[r2SCAN+rVV10] N3≡Ga• dangling bond near the SiO₂/Al₀.₂₅Ga₀.₇₅N polar-face interfaces, 0.6 Å into the Al0.25Ga0.75N from interface 1, the metal face, (0001), of Al0.25Ga0.75N against SiO2, total charge 0, reaction: among the atoms of Ga-H + NH3, a step that breaks Ga-H, Ga-O and N-H and forms Al-N, Al-H, Ga-O and H-H (remark: one path at one site in one model; the H2 is bound to the site; not checked against measurements): energy of the initial state relative to the neutral passivated site alone and NH3 in the gas = -2.02 eV, energy of the final state relative to the neutral passivated site alone and NH3 in the gas = -0.88 eV